Calculated properties

a shorted capacitor of polar (Pca21) Hf0.5Zr0.5O2 (111) between Ir(111) electrodes, 6 cation planes thick, ordered alloy, fcc Ir strained to fit the film, abrupt single-domain model, polarization counted from cubic fluorite, polarized from bottom to top, with one O vacancy just above cation plane 4 from the bottom (by its place in the cubic fluorite), on a site that is threefold in the bulk, one per 45 Å², neutral cell; RPBE on r2SCAN+rVV10 geometries (remark: not checked against measurements; includes a local reversal of the film's polarization; the defect may be spread over several sites; includes a change in the film far from the defect; includes a slide or shear of the stack); ΔE$_{vac}$ (ref. O$_{2}$, 0 K, uncorrected) 3.64 eV
gaseous IrOI2, name: diiodooxoiridium; binary-encounter-Bethe (BEB) theory on G0W0 levels//ωB97X-D3(BJ) (remark: not checked against measurements); total electron ionization cross section at 70 eV 17.8 Å²; total electron ionization cross section at 100 eV 16.9 Å²; total electron ionization cross section at 200 eV 13.0 Å²; total electron ionization cross section at 500 eV 7.48 Å²; total electron ionization cross section at 1000 eV 4.50 Å²
CH$_{3}$CH$_{2}$OH* → CH$_{3}$CHOH* + H*, Rh(111), 2.5 Me-amd nm⁻² precoverage, 1.57 nm² cell, Me-amd: N,N'-dimethylacetamidinate; RPBE//rev-vdW-DF2 (remark: it binds differently on the clean surface; the clean surface's cell may differ in width); difference in gas-referenced transition-state energy between the covered and clean surfaces (covered − clean) 0.62 eV
gaseous GeMe(vinyl), name: methyl(vinyl)germanium; binary-encounter-Bethe (BEB) theory on G0W0 levels//ωB97X-D3(BJ) (remark: not checked against measurements); electron-impact ionisation rate coefficient for Maxwellian electrons at kT = 2 eV 6.5e-16 m³/s; electron-impact ionisation rate coefficient for Maxwellian electrons at kT = 3 eV 4.2e-15 m³/s; electron-impact ionisation rate coefficient for Maxwellian electrons at kT = 5 eV 2.3e-14 m³/s; electron-impact ionisation rate coefficient for Maxwellian electrons at kT = 10 eV 1e-13 m³/s
monoclinic HfO2(001) on amorphous SiO2, Si atom (bonded to 3 O at 1.62 to 1.65 Å and 1 Si at 2.32 Å; 1.3 Å from the defect's centre; 5.2 Å into the amorphous SiO2 from the interface) at an O vacancy (charge 0; 6.2 Å into the amorphous SiO2 from the interface) in a stack; PBEsol ΔSCF on HSE06 geometries (remark: atoms' shifts narrowly missed their lab check; one small model of the interface; the frozen core made Si's shifts 12% too large in test molecules); Si 2p core-level shift with respect to the mean binding energy in the interior of a-SiO$_{2}$ without the defect -0.80 eV; initial-state component of the Si 2p binding-energy shift, referenced to the average peak position inside the pristine a-SiO$_{2}$ -0.40 eV; final-state contribution to the Si 2p core-level shift relative to the mean line inside defect-free amorphous SiO$_{2}$ -0.40 eV
amorphous multicomponent oxide with In, Ga and Zn cations in a mole ratio of 2:1:2, O atom (neighbours Zn at 1.94 Å (which has 4 O), Zn at 1.95 Å (5 O), Zn at 1.96 Å (4 O), Zn at 2.02 Å (4 O)), quenched structure 5, no defects, broadening of 1 eV, energy axis shifted so the ZnO peak matches experiment; LAK with a full core hole on r2SCAN geometries (remark: such values missed their lab check; a learned potential made the glass); O K-edge absorption onset at a cross section of 0.25 Mb 532.41 eV; O K-edge XAS centroid (528–548 eV) 538.62 eV; O K-edge XAS peak position (1st of 2 peaks) 535.8 eV; O K-edge NEXAFS peak energy (2nd peak out of 2) 542.7 eV
an extra Na atom in amorphous Ru72B28, relaxed from the largest voids, mean over sites; r2SCAN (remark: not checked against measurements; a learned potential made the glass; other atoms move most in some hops); solution energy at the saddle point of the lowest-barrier hop, relative to bulk Na 4.32 eV
initially clean Ru(10$\bar{1}$0) after adsorption of 1.1 Br atoms per nm², reaction HBr(g) → Br(surface) + 1/2 H2(g), 0.92 nm² supercell; RPBE//r2SCAN+rVV10 (remark: r2SCAN+rVV10 missed its lab check; r2SCAN+rVV10's magnetism here may be an artefact); mean reaction energy between zero coverage and this coverage -1.59 eV
thermally activated (plasma-free) ALD of TiN on TiN(100) exposing both N and Ti, half-cycles in the order TiI4, (CH3)3CNH2, doses: 10 Pa for 2 s then 100 Pa for 10 s, with 5 s purges; a mean-field microkinetic model on r2SCAN+rVV10//rev-vdW-DF2 (worse than guessing on published processes) (remark: this model missed its lab check; the model lacks some of a nitride's states, so a lack of growth may be false; no growth of TiN; that may be false, as this functional puts deposition too far uphill); net N atom uptake per ALD cycle at 100 °C 0.00 atoms/nm²; net Ti atom uptake per ALD cycle at 100 °C 0.00 atoms/nm²; net N atom uptake per ALD cycle at 200 °C 0.00 atoms/nm²; net Ti atom uptake per ALD cycle at 200 °C 0.00 atoms/nm²; net N atom uptake per ALD cycle at 300 °C 0.00 atoms/nm²; net Ti atom uptake per ALD cycle at 300 °C 0.00 atoms/nm²
wurtzite GaN [P63mc], Ca on Ga's site next to a vacancy of Ga, net spin 2 μB at charge +2 and 1 μB at charge +1; DD-r2SCAN (remark: the same atoms are lower as another defect); ΔQ (+2/+1) 2.20 amu^½ Å; max. atomic displacement, +2/+1 0.21 Å
aqueous conversion of [Ba(C3H2O4)(OH)(H2O)5]⁻ (distorted capped trigonal prismatic, singlet, ligand bound by 1 carboxyl O) to [Ba(C3H2O4)(OH)(H2O)4]⁻ (capped octahedral, singlet, ligand bound by 2 carboxyl O), balanced by liquid water; ligand, in any protonation state: malonate; PBE0-D3(BJ)/SMD//B3LYP-D4 with no outer waters (remark: not checked against measurements); standard ΔG at 25 °C -7.7 kJ mol⁻¹
HfZrO4 [Pc], Sc on Hf's site next to interstitial H, net spin 1 μB at charge -1 and 0 μB at charge -2; DD-r2SCAN (remark: one charge is never the lowest (negative U)); ΔQ (-1/-2) 5.56 amu^½ Å; max. atomic displacement, -1/-2 0.68 Å
Ir(111), with a quarter layer of O in fcc hollows (2×2), O atom (in C3CoNO4; bonded to N) of reacted Co(CO)3(NO) (split into C2CoNO3 (on Ir) and CO (on Ir and O)), coverage 0.98 per nm²; r2SCAN on r2SCAN+rVV10 geometries (remark: other products may be lower); Bader atomic charge q(O) in the electronic ground state -0.44 e; atoms-in-molecules (AIM) charge on O with the core vacancy present and its charge counted -0.45 e; core-hole-induced increase in the adsorbate's Bader electron count (overestimates CT) 0.94
free-standing TiO$_{2}$ in the rutile structure (P42/mnm, (110) slab, thickness = 6 cation layers), Ta,N co-doped 2×1 cell, 1 Ta on Ti and 1 N on O per 38 Å² cell, bare, dopants in the middle layers; one-shot HSE06 on r2SCAN+rVV10 orbitals and geometries (remark: not checked against measurements); solution energy (taking up monoclinic TaON and giving off rutile TiO2) 0.639 eV per Ta
Pd_Al in CuAl$_{2}$(001) (θ phase, Al termination, depth 4.7 Å); r2SCAN+rVV10 on rescaled rev-vdW-DF2 geometries (remark: the same calculation in rev-vdW-DF2 missed its lab check on pure metals); substitution energy E$_{sub}$ (Pd on the Al site, elemental solid reference states) -0.81 eV
reaction TiCpCl3* → TiCl3* + (Cp)* on Si-terminated C54-TiSi2(111) precovered with 3.3 (Cp) per nm², supercell area of 1.82 nm²; harmonic transition-state theory on rev-vdW-DF2 (remark: this method missed its lab check on clean surfaces' barriers; only an estimate, as no saddle converged; may be too fast, as any rise to the separated fragments isn't counted); log10 of the forward rate constant in s⁻¹ at 200 °C -13.1; log10 of the forward rate constant in s⁻¹ at 300 °C -8.4; log10 of the forward rate constant in s⁻¹ at 400 °C -5.0; common logarithm of the reaction probability per surface collision from the gas phase at 300 °C, layer blocking not included -20.4
a-InGaZnO$_{4}$ at a low density of 5.24 g/cm³, O vacancy holding one H (charge 0; as H on metal; the missing O was bonded to 2 Ga and 1 Zn; nearest metals Zn at 1.6 Å, Ga at 1.9 Å, Ga at 2.7 Å, Zn at 2.8 Å and Zn at 3.6 Å); LAK on r2SCAN geometries (remark: not checked against measurements; a learned potential made the glass; this form is never the stable one in HSE06); overall ESR hyperfine broadening from In, Ga and H nuclei (standard deviation σ) 108.0 mT; rms width of the whole ESR spectrum from In, Ga and H hyperfine coupling with the dominant nucleus omitted 5.5 mT; spin-density participation ratio normalised to a cell of about 170 atoms 0.032
initially bare GaAs(110), then modified (added Cl: 8.9 per nm²), recoil ejection of GaCl3 from the surface, kick along the outward normal to the group GaCl3 as a whole, which has 1 Ga-Cl bond to the surface and whose Ga lies 1.78 Å below the highest atom, 1.35 nm² cell at 0 K, one trajectory after a recoil of 0.6829 eV; r2SCAN molecular dynamics; force on the GaCl$_{3}$ group directed back towards the surface at 60.88 fs 0.44 eV/Å; force on the GaCl$_{3}$ group directed back towards the surface at 136.79 fs 0.32 eV/Å; force on the GaCl$_{3}$ group directed back towards the surface at 226.1 fs 0.12 eV/Å; force on the GaCl$_{3}$ group directed back towards the surface at 333.27 fs 0.15 eV/Å; force on the GaCl$_{3}$ group directed back towards the surface at 471.7 fs 0.08 eV/Å
reactant complex (RC) of the protolysis ScCl$_{2}$I(g) + HI(g) → ScClI$_{2}$(g) + HCl(g), spin-zero state; ωB97X-D3(BJ); d(Sc–Cl) for the bond broken by the reaction 2.27 Å; Sc–Cl Mayer BO (bond cleaved in the reaction) 1.09; d(H–I) for the bond broken by the reaction 1.62 Å; H–I Mayer BO (bond cleaved in the reaction) 0.96; scandium–iodine distance for the bond that the reaction forms 2.88 Å; Mayer bond order (MBO) of the Sc–I bond created during the reaction 0.46
amorphous multicomponent oxide with In, Ga and Zn cations in a mole ratio of 2:1:3, O atom (neighbours Zn at 1.91 Å (which has 4 O), Zn at 1.93 Å (4 O), Zn at 1.96 Å (4 O); 3.11 Å from the defect) at an O vacancy (charge +2; the missing O was bonded to 2 In and 2 Zn; nearest metals Zn at 1.8 Å, In at 2.6 Å, Zn at 2.6 Å, In at 2.7 Å and In at 3.4 Å); r2SCAN (remark: such values missed their lab check; a learned potential made the glass; includes a lasting rearrangement of the glass); ¹⁷O quadrupole coupling constant (C_Q) 2.22 MHz; quadrupolar asymmetry 0.41
baddeleyite-type HfO$_{2}$, complex of oxygen-site sulfur and hafnium-site zirconium, charge 0, on the O site with 3 Hf at 2.04 to 2.14 Å, atom: S with 4 Hf at 2.37 to 3.18 Å, 1 Zr at 2.55 Å and 8 O at 2.68 to 3.00 Å, part of the defect; PBEsol ΔSCF on r2SCAN geometries (remark: such values missed their lab check, which had only other elements); S 2p BE shift referenced to the sulfur-on-oxygen defect with charge 0 0.00 eV
the reaction Ni(acac)2(g) + 8 H2O2(g) → Ni(s) + 10 CO2(g) + 15 H2(g), acac: acetylacetonate; r2SCAN+rVV10//rev-vdW-DF2 (remark: this method missed its lab check, putting depositions too far uphill); ΔE$_{elec}$ of reaction -18.21 eV; Gibbs free energy change at 200 °C for gaseous reactants and products each at 1 bar -30.29 eV; Gibbs free energy change at 300 °C for gaseous reactants and products each at 1 bar -32.19 eV; Gibbs free energy change at 400 °C for gaseous reactants and products each at 1 bar -34.11 eV
V_O at the 180° domain wall parallel to (010) in the polar orthorhombic Pca2₁ phase of Hf$_{0.5}$Zr$_{0.5}$O$_{2}$, with the tetragonal pattern kept and the polar layers in register, cations ordered in planes that alternate along c, at -1% biaxial strain across the polar axis, charge 0, defect at (0.25, 0.75, 0.25) of the non-polar parent's cell, 3-fold O site, one defect per 53 Å² of wall; r2SCAN on r2SCAN+rVV10 geometries (remark: not checked against measurements); magnitude of the energy change of the defect from one domain to the other 0.031 eV
P at an interstitial site in the Σ3(111)[1$\bar{1}$0] symmetric tilt grain boundary of bcc W, one P per 0.17 nm² of grain boundary, 0 K tensile test along the boundary normal without Poisson contraction, 30-site bicrystal, smallest width 4.5 Å, boundary separation 14 Å, strain referenced to the pristine bicrystal length, tensile positive; r2SCAN (remark: a rearranged structure's, as it has already given way in part); normal traction at 18% strain 24.8 GPa; normal traction at 21% strain 29.4 GPa; normal traction at 24% strain 30.7 GPa
Mo(110), with half a layer of O in threefold hollows (2×1), O atom (in C11H19O2; bonded to C, and to 2 Mo of the surface; one of 2 alike) of reacted 2,2,6,6-tetramethyl-3,5-heptanedione (enol) (split into C11H19O2 (on Mo) and H (on O)), coverage 0.55 per nm²; RPBE ΔSCF on r2SCAN+rVV10 geometries (remark: not checked against measurements; other products may be lower); core-level O 1s binding-energy shift (relative to O bonded to C in gaseous Hthd, after adding the adsorbate-free surface's work function) 0.15 eV
OH-terminated amorphous SiO$_{2}$ (restructured, HCl uptake of 1.4 molecules nm⁻²), reaction HCl(g) → HCl(surface, split or whole), 1.45 nm² supercell; RPBE//r2SCAN+rVV10 (remark: not checked against measurements; a rebuilt layer, which a real surface needn't reach; one patch of a glass that a learned potential made); coverage-averaged reaction energy, 0.7 nm⁻² → this coverage -0.20 eV
TiAl$_{3}$ [#139], one I atom captured by the Ti monovacancy, I coordinated by 3 Ti and 9 Al, one Al displaced from its lattice site onto the Ti sublattice; RPBE on rescaled r2SCAN geometries (remark: not checked against measurements; the lowest interstitial has a host atom off its site, which may take a high barrier to reach; a lower, broken-up form of the interstitial isn't counted); interstitial I–vacancy binding energy without zero-point correction (positive = attractive) 2.99 eV; I–vacancy binding energy (relative to interstitial I, positive for attraction, with r2SCAN ZPE correction) 2.99 eV
gas-phase ligand exchange between WCl$_{6}$ and Al(N(CH$_{3}$)$_{2}$)3 to form W(N(CH$_{3}$)$_{2}$)Cl$_{5}$ and Al(N(CH$_{3}$)$_{2}$)2Cl; ωB97X-D3(BJ); d(W-Cl) for the reacting bond of reactant 1 2.27 Å; W-Cl Mayer BO (reacting bond, reactant 1) 1.17; q(W) (Hirshfeld, reactant 1) 0.57 e; second reactant's reacting Al–N bond length 1.78 Å; Mayer bond index for the Al-N bond that reacts in the second reactant 1.11; Hirshfeld charge at the Al center of the second reactant 0.58 e
the reactant complex of the gas-phase oxidative addition Rh(Me-amd)(CO) + SiH2Cl2 → RhH(Me-amd)(SiHCl2)(CO), singlet; Me-amd: N,N'-dimethylacetamidinate; PBE0-D3(BJ)//ωB97X-D3(BJ) (remark: not checked against measurements); H − H(separated reactants) at 298 K -98.2 kJ mol⁻¹
tetragonal SrTiO$_{3}$ [#140], titanium-site zinc, charge -1, spin 1/2, about C1 symmetry, nucleus: Ti with 6 O at 1.86 to 2.04 Å, 1.96 Å from the atom with the most spin; HSE06 (remark: this charge is never the stable one; some of the distortion may be the host's own); principal titanium-47 hyperfine parameter closest to zero 4.07 MHz; ⁴⁷Ti principal hyperfine coupling constant (intermediate in magnitude) 4.31 MHz; principal titanium-47 hyperfine parameter of greatest magnitude 4.83 MHz; core correction A$_{1c}$ to the isotropic ⁴⁷Ti HFCC -1.83 MHz
the reaction Si2H6* → 2 SiH3* on Si-terminated tetragonal MoSi2(112) precovered with 3.6 (Cp) per nm², 1.65 nm² cell; harmonic transition-state theory on rev-vdW-DF2 (remark: this method missed its lab check on clean surfaces' barriers; the barrier may be too high, as the path starts above the reactants' lowest state; the layer rearranges into a higher form than its reference, and a lower one may exist; the search may have missed a lower arrangement of the layer); log10 of the forward rate constant in s⁻¹ at 200 °C -5.6; log10 of the forward rate constant in s⁻¹ at 300 °C -2.7; log10 of the forward rate constant in s⁻¹ at 400 °C -0.6; common logarithm of the reaction probability per surface collision from the gas phase at 300 °C, layer blocking not included -15.4
rs-ZnS with 25 cation% Ca, stress-free, Zn$_{36}$Ca$_{12}$S$_{48}$ SQS supercell, one configuration; HSE06 on r2SCAN+rVV10 geometries (remark: this method missed its lab check); computed band gap (counting any defect levels) 2.87 eV